r²SCAN + transition-state theory gives low-density a-InGaZnO₄ containing one V_O, ρ = 5.53 g cm⁻³ (168-atom model no. 7) (remark: a learned potential made the glass; not checked against measurements) a log10 of the defect's diffusivity in cm²/s (charge +2, at 100 °C) of -23.1, a log10 of the defect's diffusivity in cm²/s (charge +2, at 200 °C) of -18.5, a log10 of the defect's diffusivity in cm²/s (charge +2, at 300 °C) of -15.5 and a log10 of the defect's diffusivity in cm²/s (charge +2, at 400 °C) of -13.4.